First-principles data

Calculations on As$_{2}$Fe$_{3}$Li$_{5}$O$_{10}$ [No. 1] with HSE06, on the structure from r2SCAN+U yield a high-frequency dielectric constant ε$_{∞}$ of 3.84. With HSE06, we obtain for MgO$_{6}$Ta$_{2}$ [No. 62] a high-frequency dielectric constant ε$_{∞}$ of 4.26, a min ω$_{opt}$(Γ) of 26 cm^-1 and a maximum zone-center phonon frequency with LO-TO splitting of 989 cm^-1. With r2SCANh, we obtain for catangasite (Ca$_{3}$Ga$_{3}$O$_{14}$Si$_{2}$Ta) a high-frequency dielectric constant ε$_{∞}$ of 3.16, a min ω$_{opt}$(Γ) of 47 cm^-1 and a maximum zone-center phonon frequency with LO-TO splitting of 1052 cm^-1. With r2SCAN, we obtain for Ge2TeS2 [Cc] a high-frequency dielectric constant ε$_{∞}$ of 6.39. With r2SCAN0, we obtain for MgO$_{10}$P$_{2}$Ti$_{2}$ [No. 14] a high-frequency dielectric constant ε$_{∞}$ of 3.21, a min ω$_{opt}$(Γ) of 115 cm^-1 and a maximum zone-center phonon frequency with LO-TO splitting of 1270 cm^-1. With HSE06, on the structure from r2SCAN+U, we obtain for GdMo$_{2}$O$_{8}$Tl [No. 60] a high-frequency dielectric constant ε$_{∞}$ of 3.66. With HSE06, on the structure from r2SCAN+U, we obtain for CuGeO3 [P21/c] a high-frequency dielectric constant ε$_{∞}$ of 4.10. Measurements on CuGeO3 (Pmma) find an electronic permittivity of 3 (along y). Calculations on Sr2AlNbO6 [Fm-3m] with r2SCAN0 yield a high-frequency dielectric constant ε$_{∞}$ of 3.84, a min ω$_{opt}$(Γ) of 68 cm^-1 and a maximum zone-center phonon frequency with LO-TO splitting of 885 cm^-1. With r2SCAN, we obtain for Ga$_{2}$GeN$_{4}$Zn [No. 31] a high-frequency dielectric constant ε$_{∞}$ of 5.46, a min ω$_{opt}$(Γ) of 134 cm^-1, a maximum zone-center phonon frequency with LO-TO splitting of 792 cm^-1 and a mean polar phonon frequency of 513 cm^-1. With r2SCAN, we obtain for AlSb [F-43m] a high-frequency dielectric constant ε$_{∞}$ of 10.20, a min ω$_{opt}$(Γ) of 315 cm^-1 and a maximum zone-center phonon frequency with LO-TO splitting of 334 cm^-1. When it is measured, the electronic permittivity is 10.24 (300 K). With HSEsol, we obtain for SiTe$_{4}$Zn$_{2}$ [No. 82] a high-frequency dielectric constant ε$_{∞}$ of 8.50, a min ω$_{opt}$(Γ) of 60 cm^-1 and a maximum zone-center phonon frequency with LO-TO splitting of 394 cm^-1. With PBE0, we obtain for SmScO3 [Pnma] a high-frequency dielectric constant ε$_{∞}$ of 4.17, a min ω$_{opt}$(Γ) of 88 cm^-1, a maximum zone-center phonon frequency with LO-TO splitting of 684 cm^-1, a birefringence in the static limit of 0.55 and a lowest IR-active phonon frequency of 103 cm^-1. Calculations on Ba$_{3}$MoO$_{6}$ [No. 14] with r2SCAN+U yield a high-frequency dielectric constant ε$_{∞}$ of 4.43, a frequency of the lowest-lying optical mode of 56 cm^-1, a maximum zone-center phonon frequency with LO-TO splitting of 756 cm^-1 and a spectral width with ε′ < 0 between 770 and 1250 cm⁻¹ of 0 cm^-1. Calculations on Mn3WO6 [R-3] with HSE06, on the structure from r2SCAN+U+rVV10 yield a high-frequency dielectric constant ε$_{∞}$ of 4.78. Calculations on Ba5Si8O21 [C2/c] with r2SCAN0 yield a high-frequency dielectric constant ε$_{∞}$ of 2.52, a min ω$_{opt}$(Γ) of -55 cm^-1 and a maximum zone-center phonon frequency with LO-TO splitting of 1237 cm^-1. Calculations on double perovskite MnNiO$_{6}$Pr$_{2}$ with HSE06, on the structure from r2SCAN+U yield a high-frequency dielectric constant ε$_{∞}$ of 5.66. With HSE06, we obtain for Li2Ta4O11 [R-3c] a high-frequency dielectric constant ε$_{∞}$ of 4.34, a min ω$_{opt}$(Γ) of 62 cm^-1 and a maximum zone-center phonon frequency with LO-TO splitting of 928 cm^-1. With HSEsol, we obtain for O$_{2}$Rb$_{2}$Sn [No. 19] a high-frequency dielectric constant ε$_{∞}$ of 3.49, a min ω$_{opt}$(Γ) of 31 cm^-1 and a maximum zone-center phonon frequency with LO-TO splitting of 651 cm^-1. With r2SCANh, we obtain for Cd$_{3}$MgTe$_{4}$ [No. 38] a high-frequency dielectric constant ε$_{∞}$ of 6.39, a min ω$_{opt}$(Γ) of 30 cm^-1 and a maximum zone-center phonon frequency with LO-TO splitting of 262 cm^-1. With r2SCANh, we obtain for Al$_{2}$O$_{11}$Te$_{4}$ [No. 14] a high-frequency dielectric constant ε$_{∞}$ of 3.70, a min ω$_{opt}$(Γ) of -30 cm^-1 and a maximum zone-center phonon frequency with LO-TO splitting of 887 cm^-1. With r2SCAN, we obtain for B-type O$_{3}$Sc$_{2}$ [No. 12] a high-frequency dielectric constant ε$_{∞}$ of 4.63, a min ω$_{opt}$(Γ) of 120 cm^-1, a maximum zone-center phonon frequency with LO-TO splitting of 738 cm^-1, a mean polar phonon frequency of 228 cm^-1 and a lowest principal static relative permittivity of 21.6. In the lab, O3Sc2 (Ia-3) shows an electronic permittivity of 4 (from n squared). With r2SCAN, we obtain for CdGeNa$_{2}$O$_{4}$ [No. 82] a high-frequency dielectric constant ε$_{∞}$ of 3.02, a min ω$_{opt}$(Γ) of 127 cm^-1, a maximum zone-center phonon frequency with LO-TO splitting of 762 cm^-1 and a mean polar phonon frequency of 228 cm^-1. With HSE06, we obtain for sinoite (N$_{2}$OSi$_{2}$) a high-frequency dielectric constant ε$_{∞}$ of 3.13, a min ω$_{opt}$(Γ) of 183 cm^-1 and a maximum zone-center phonon frequency with LO-TO splitting of 1240 cm^-1. With r2SCANh, we obtain for Ca$_{3}$In$_{2}$O$_{6}$ [No. 26] a high-frequency dielectric constant ε$_{∞}$ of 3.73, a min ω$_{opt}$(Γ) of 43 cm^-1 and a maximum zone-center phonon frequency with LO-TO splitting of 633 cm^-1. Calculations on O$_{12}$TeW$_{3}$ [No. 1] with r2SCAN+U yield a high-frequency dielectric constant ε$_{∞}$ of 5.23, a frequency of the lowest-lying optical mode of 66 cm^-1, a maximum zone-center phonon frequency with LO-TO splitting of 1061 cm^-1, a refractive index for light polarised along the slowest principal axis of 2.30 and a largest principal component of the Born dynamical charge on tungsten of 9.23 e. Calculations on CrInMgS$_{4}$ [No. 74] with PBEsol+U, on the structure from r2SCAN yield a high-frequency dielectric constant ε$_{∞}$ of 7.22. Calculations on HfSiO4 [I41/amd] with PBE0 yield a high-frequency dielectric constant ε$_{∞}$ of 3.52, a min ω$_{opt}$(Γ) of 150 cm^-1 and a maximum zone-center phonon frequency with LO-TO splitting of 1119 cm^-1. Experimentally, HfSiO4 (phase not stated) has an electronic permittivity of 3.8. Calculations on Na2CoV2O7 [P-421m] with HSE06, on the structure from r2SCAN+U yield a high-frequency dielectric constant ε$_{∞}$ of 3.11. Calculations on baddeleyite-type NbON [P21/c] with r2SCANh yield a high-frequency dielectric constant ε$_{∞}$ of 8.62, a min ω$_{opt}$(Γ) of 154 cm^-1 and a maximum zone-center phonon frequency with LO-TO splitting of 826 cm^-1. Calculations on Cd3ZnTe4 [P-43m] with HSEsol yield a high-frequency dielectric constant ε$_{∞}$ of 7.30, a min ω$_{opt}$(Γ) of 39 cm^-1 and a maximum zone-center phonon frequency with LO-TO splitting of 184 cm^-1. Calculations on Ga$_{2}$Mo$_{3}$O$_{12}$ [No. 60] with r2SCAN+U yield a high-frequency dielectric constant ε$_{∞}$ of 3.24. Calculations on BiMg$_{3}$Sb [No. 156] with r2SCAN yield a high-frequency dielectric constant ε$_{∞}$ of 12.81.